First-principles data

Within PBE0-D3(BJ)//ωB97X-D3(BJ), the reactant complex of the gas-phase reaction HfCpCl3 + Si(OSiH3)3 → HfCpCl2 + SiCl(OSiH3)3 (doublet; second reactant: a molecular model of an E′ centre, which is a threefold Si with an unpaired electron; surface modeled: silica) (remark: not checked against measurements; strong spin-orbit coupling is left out) is found to have an enthalpy at 298 K relative to the separated reactants of -63.2 kJ/mol.

Within r2SCAN-D4//ωB97X-D3(BJ), the reactant complex (RC) for the ligand-exchange reaction Zn(C2H5)2 + Al(CH3)3 → Zn(C2H5)(CH3) + Al(C2H5)(CH3)2 in the gas phase (multiplicity: singlet) (remark: not checked against measurements) is found to have an enthalpy at 298 K relative to the separated reactants of -46.6 kJ/mol.

Within r2SCAN-D4//ωB97X-D3(BJ) (ωB97X-V for some structures), the reactant complex of the gas-phase oxidative addition Ru(cymene) + SiH2Cl2 → RuH(SiHCl2)(cymene) (triplet; cymene: p-cymene) (remark: not checked against measurements) is found to have an enthalpy at 298 K relative to the separated reactants of -18.6 kJ/mol.

the pre-reaction complex of the gas-phase oxidative addition RhCl(CO)2 + H2O → RhH(OH)Cl(CO)2 (multiplicity: singlet) was studied in PW6B95-D3(BJ)//ωB97X-D3(BJ) (remark: not checked against measurements), where its enthalpy at 298 K relative to the separated reactants equals -101.3 kJ/mol.

Within PW6B95-D3(BJ)//ωB97X-D3(BJ), an intermediate of the gas-phase ligand exchange AlCl3 + AlI3 → AlCl2I + AlClI2 (singlet, with both the old and the new bonds) (remark: not checked against measurements) is found to have an enthalpy at 298 K relative to the separated reactants of -119.2 kJ/mol.

Within ωB97M-V//ωB97X-D3(BJ), the reactant complex of the gas-phase reaction Ru(C2H5)Cp(CO)2 + SiCl(OSiH3)3 → RuCpCl(CO)2 + Si(OSiH3)3(CH2CH3) (singlet; second reactant: a molecular model of a chloride; surface modeled: silica) (remark: not checked against measurements) is found to have an enthalpy at 298 K relative to the separated reactants of -23.5 kJ/mol.

Within PBE0-D3(BJ)//ωB97X-D3(BJ), the reactant complex (RC) for the ligand-exchange reaction WF6 + AlI3 → WF5I + AlFI2 in the gas phase (multiplicity: singlet) (remark: not checked against measurements) is found to have an enthalpy at 298 K relative to the separated reactants of -24.3 kJ/mol.

the product complex of the vapor-phase ligand redistribution Nb(CH3O)5 + Si2H6 → NbH(CH3O)4 + CH3OSiH2SiH3 (multiplicity: singlet) was studied in PBE0-D3(BJ)//ωB97X-D3(BJ) (remark: not checked against measurements), where its enthalpy at 298 K relative to the separated reactants equals -4.9 kJ/mol.

Within ωB97M-V//ωB97X-D3(BJ), the product complex of the gas-phase ligand exchange Ga(CH3)3 + BCl3 → Ga(CH3)2Cl + BCl2CH3 (singlet) (remark: not checked against measurements) is found to have an enthalpy at 298 K relative to the separated reactants of -129.3 kJ/mol.

Within r2SCAN-D4//ωB97X-D3(BJ), the reactant complex of the gas-phase abstraction Ru(cymene)(chd) + H → Ru(cyclo[CH2CHCHCHCHCH])(cymene) + H2 (doublet; chd: 1,3-cyclohexadiene, cymene: p-cymene) (remark: not checked against measurements) is found to have an enthalpy at 298 K relative to the separated reactants of -95.1 kJ/mol.

the product complex of the gas-phase protolysis InF3 + HCl → InClF2 + HF (singlet) was studied in ωB97M-V//ωB97X-D3(BJ) (remark: not checked against measurements), where its enthalpy at 298 K relative to the separated reactants equals -118.1 kJ/mol.

an intermediate of the gas-phase ligand exchange Ir(acac)(CO)2 + Al(CH3)2Cl → IrCl(CO)2 + Al(acac)(CH3)2 (singlet, with both the old and the new bonds; acac: acetylacetonate) was studied in ωB97M-V//ωB97X-D3(BJ) (remark: not checked against measurements), where its enthalpy at 298 K relative to the separated reactants equals -82.9 kJ/mol.

the product complex of the gas-phase reaction Zr(N(CH3)2)4 + Si(OH)(NH2)3 → Zr(OSi(NH2)3)(N(CH3)2)3 + HN(CH3)2 (singlet; second reactant: a molecular model of a silanol on nitride; surface modeled: silicon nitride) was studied in r2SCAN-D4//ωB97X-D3(BJ) (remark: not checked against measurements), where its enthalpy at 298 K relative to the separated reactants equals -157.1 kJ/mol.

Within ωB97M-V//ωB97X-D3(BJ), the reactant complex of the gas-phase reaction CH3C(O)OH + cyclo[OSiH2OSiH2OSiH2] → CH3C(O)OSiH2OSiH2OSiH2OH (singlet; second reactant: a molecular model of a siloxane ring of three Si; surface modeled: silica) (remark: not checked against measurements) is found to have an enthalpy at 298 K relative to the separated reactants of -29.8 kJ/mol.

Within r2SCAN-D4//ωB97X-D3(BJ), an intermediate in the homogeneous gas-phase conversion of NbBr5 and N2H4 into Nb(NH2NH)Br4 and HBr via protolysis (singlet, of the bonds that change in the reaction only the original H-N and the new Nb-N are present) (remark: not checked against measurements) is found to have an enthalpy at 298 K relative to the separated reactants of -46.8 kJ/mol.

Within PBE0-D3(BJ)//ωB97X-D3(BJ), the product complex of the gas-phase ligand exchange WF6 + Al(CH3)3 → W(CH3)F5 + Al(CH3)2F (singlet) (remark: not checked against measurements) is found to have an enthalpy at 298 K relative to the separated reactants of -129.9 kJ/mol.